Computed values

- monoclinic hafnia (P21/c, #14), Co_i, net spin moment: 2 μB for charge +1, 1 μB for charge 0, metastable defect configuration for charge +1: hybrid DFT (HSE06) transition level above valence band (+1/0) 4.45 eV, transition level below conduction band (+1/0) 1.27 eV
- C_Se point defect in suspended monolayer 1T-ZrSe2: r2SCAN+rVV10+SOC (remark: depends on the cell's size; a carrier spreads over the cell; one charge is never the lowest in HSE06 (negative U); such values missed their lab check) transition level above valence band (+1/0) -0.53 eV, transition level below conduction band (+1/0) 1.22 eV, transition level relative to the vacuum level (+1/0) -6.36 eV
- HfZrO4 (P21), interstitial As, an ordered alloy: G0W0@r2SCAN + r2SCAN relaxation energies (remark: a lower state may be missing; the host's gap may be too narrow; not converged with the cell's size; not checked against measurements) transition level above valence band (+3/+1) 3.06 eV
- alpha-quartz silicon dioxide, Re_Si, net magnetization 1 μB (q = +2), 2 μB (q = +1): hybrid DFT (HSE06) transition level above valence band (+2/+1) 1.58 eV, transition level below conduction band (+2/+1) 6.25 eV
- C-type yttria, H_i: hybrid DFT (HSE06) (remark: a lower state may be missing; the host's gap may be too narrow) transition level above valence band (+1/-1) 3.49 eV, transition level below conduction band (+1/-1) 2.17 eV
- additional cobalt atom in the amorphous SiO2 matrix, averaged over the lowest-energy site in each cell: DD-PBE0 on r2SCAN geometries (remark: not checked against measurements; a learned potential made the glass) transition level above valence band (+2/+1) 5.21 eV
- additional ruthenium atom in the amorphous Si3N4 matrix, averaged over the lowest-energy site in each cell: r2SCAN+rVV10 on r2SCAN geometries (remark: not checked against measurements; a learned potential made the glass; the guest binds to a flaw of the glass in some cells; inside a band) transition level above valence band (+3/+2) -0.31 eV
- ferroelectric LiTaO3 (R3c), Zr on Ta's site: DD-RSH-CAM (remark: less sure for a partly filled d or f shell; this method missed its lab check) transition level above valence band (+3/-1) 1.91 eV, transition level below conduction band (+3/-1) 4.71 eV
- substitutional carbon on the chlorine sublattice of an unsupported β-ZrNCl monolayer: rev-vdW-DF2 (remark: such values missed their lab check) transition level above valence band (+2/+1) -0.01 eV, transition level below conduction band (+2/+1) 1.92 eV, transition level relative to the vacuum level (+2/+1) -6.88 eV, transition level above valence band (+1/0) 1.35 eV, transition level below conduction band (+1/0) 0.56 eV, transition level relative to the vacuum level (+1/0) -5.53 eV
- O vacancy in freestanding monolayer BiOCl: dielectric-dependent range-separated hybrid r2SCAN (remark: such values missed their lab check) transition level above valence band (+2/0) 3.02 eV, transition level below conduction band (+2/0) 1.92 eV, transition level relative to the vacuum level (+2/0) -5.79 eV, transition level above valence band (0/-2) 4.18 eV, transition level below conduction band (0/-2) 0.75 eV, transition level relative to the vacuum level (0/-2) -4.63 eV
- wurtzite aluminum nitride (P63mc, #186), Va_Al–O_N complex, lowest-energy structure taken separately for each charge: hybrid DFT (HSE06) (remark: not checked against measurements) transition level above valence band (-1/-2) 2.41 eV, pressure coefficient of the transition level's height above the valence band (-1/-2) 5 meV/GPa, pressure coefficient of the transition level's depth below the conduction band (-1/-2) 38 meV/GPa
- α-gallium(III) nitride, Ni_i: G0W0@r2SCAN + r2SCAN relaxation energies (remark: a lower state may be missing; less sure for a partly filled d or f shell; the host's gap may be too narrow; not converged with the cell's size; not checked against measurements) transition level above valence band (+1/0) 2.44 eV
- NH2_Se defect in free-standing single-layer 2H-MoSe2: rev-vdW-DF2 (remark: such values missed their lab check) transition level above valence band (+1/0) 0.98 eV, transition level below conduction band (+1/0) 0.52 eV, transition level relative to the vacuum level (+1/0) -4.56 eV, transition level above valence band (0/-1) 1.47 eV, transition level below conduction band (0/-1) 0.03 eV, transition level relative to the vacuum level (0/-1) -4.07 eV
- YAG (yttrium aluminum garnet) (Ia-3d, #230), B_i: r2SCAN with HSE06 band edges (remark: a lower state may be missing; the host's gap may be too narrow) transition level above valence band (+1/0) 5.31 eV, transition level below conduction band (+1/0) 0.94 eV, transition level above valence band (0/-1) 5.60 eV, transition level below conduction band (0/-1) 0.65 eV
- interstitial S inside the layer of free-standing Janus 2H-MoSSe monolayer: rev-vdW-DF2 (remark: the same atoms are lower as another defect; such values missed their lab check) transition level above valence band (+2/+1) -0.39 eV, transition level below conduction band (+2/+1) 2.00 eV, transition level relative to the vacuum level (+2/+1) -6.25 eV, transition level above valence band (+1/0) 0.22 eV, transition level below conduction band (+1/0) 1.39 eV, transition level relative to the vacuum level (+1/0) -5.64 eV
- cross-layer V_Se–V_Se divacancy in free-standing monolayer 1T-HfSe2: hybrid DFT (HSE06) (remark: a shallow level, mostly set by the cell's size; depends on the cell's size; such values missed their lab check) transition level above valence band (+2/+1) 0.86 eV, transition level below conduction band (+2/+1) 0.50 eV, transition level relative to the vacuum level (+2/+1) -5.27 eV, transition level above valence band (+1/0) 1.16 eV, transition level below conduction band (+1/0) 0.20 eV, transition level relative to the vacuum level (+1/0) -4.98 eV
- 3R-indium monoselenide, Ta_i: DD-RSH-CAM (remark: a lower state may be missing; spin-orbit coupling matters here, and is left out; less sure for a partly filled d or f shell; a charge may not be stable; this method missed its lab check) transition level above valence band (+3/+2) 0.29 eV, transition level below conduction band (+3/+2) 1.16 eV
- added Ru atom in a-SiBCN (8% H), averaged over the lowest-energy site in each cell: PBEsol on r2SCAN geometries (remark: not checked against measurements; the glass is a bond-switching model; the guest binds to a flaw of the glass in some cells; charge or spin leaves the guest in some cells; inside a band) transition level above valence band (+4/+3) -1.21 eV, transition level above valence band (+3/+2) -0.14 eV
- rutile GeO2 (P42/mnm), Zn on Ge's site, in its lowest form at each charge: DD-r2SCAN (remark: not checked against measurements) transition level above valence band (-1/-2) 1.58 eV, pressure coefficient of the transition level's height above the valence band (-1/-2) 15 meV/GPa, pressure coefficient of the transition level's depth below the conduction band (-1/-2) 37 meV/GPa
- an extra Al atom in organosilicate glass (SiCOH) with one methyl group to three Si, mean over cells' lowest sites: HSE06 on r2SCAN geometries (remark: not checked against measurements; the glass is a bond-switching model) transition level above valence band (+2/+1) 1.31 eV, transition level above valence band (+1/0) 5.23 eV
- 4H-silicon carbide, Ag_i, net spin moment: 1 μB for charge 0, 0 μB for charge -1, metastable defect configuration for charge -1: HISS (remark: one charge is never the lowest (negative U); this method missed its lab check) transition level above valence band (0/-1) 2.96 eV, transition level below conduction band (0/-1) 0.72 eV
- pair of chlorine atoms replacing neighboring sulfur atoms on opposite faces of a free-standing 2H-phase MoS2 monolayer: dielectric-dependent range-separated hybrid r2SCAN (remark: such values missed their lab check) transition level above valence band (+2/+1) 0.62 eV, transition level below conduction band (+2/+1) 2.13 eV, transition level relative to the vacuum level (+2/+1) -6.04 eV, transition level above valence band (+1/0) 1.53 eV, transition level below conduction band (+1/0) 1.22 eV, transition level relative to the vacuum level (+1/0) -5.12 eV
- diamond-cubic germanium (Fd-3m, #227), Ti_Ge, net spin moment: 1 μB for charge -1, 2 μB for charge -2, metastable defect configuration for charge -1: HISS (remark: it has rearranged away from the named sites; a lower state was found; this level is far from its measurements; this method missed its lab check) transition level above valence band (-1/-2) 1.03 eV, transition level below conduction band (-1/-2) 0.03 eV [lab value: Ge (Fd-3m): defect level below the conduction band 0.228 eV (for Ti, double acceptor, -/2-, substitutional, apparent activation energy, DLTS)]
- fluorite calcium fluoride, Na_Ca, lowest-energy structure taken separately for each charge: DFT (r2SCAN) (remark: not checked against measurements) transition level above valence band (0/-1) 0.25 eV, pressure coefficient of the transition level's height above the valence band (0/-1) 6 meV/GPa, pressure coefficient of the transition level's depth below the conduction band (0/-1) 61 meV/GPa